Simulation summary

Formula; Space group; System; Theory; Result; experimental value
ZnSe; -; under biaxial strain of -0.75% in the (110) plane; GGA-PBEsol; "density 5.399 g/cm³; mean distance to the nearest neighbour 2.431 Å; shortest distance from Se to its first shell of neighbours 2.431 Å; longest distance from Se to its first shell of neighbours 2.437 Å; strain normal to the (110) plane 0.590 %"; unstrained ZnSe (F-43m): density = 5.26 g/cm³ (theoretical density)
Nb3TaN4; Pm-3m; -; GGA-PBE; "density 9.927 g/cm³; mean distance to the nearest neighbour 2.209 Å; lattice constant a 4.419 Å; mean distance from the Ta site to its 6 nearest neighbours 2.209 Å"; -
MgCd3O4; P3m1; -; GGA-PBEsol; "density 5.804 g/cm³; mean distance to the nearest neighbour 2.109 Å; lattice constant a 3.507 Å; lattice constant c 11.43 Å; mean distance from the Cd site to its 4 nearest neighbours 2.181 Å"; -
Rb5PBr2; P4/mmm; -; PBE+D3(BJ); "density 2.582 g/cm³; mean distance to the nearest neighbour 3.360 Å; lattice constant a 6.030 Å; lattice constant c 10.93 Å; mean distance from the Br site to its 5 nearest neighbours 3.318 Å"; -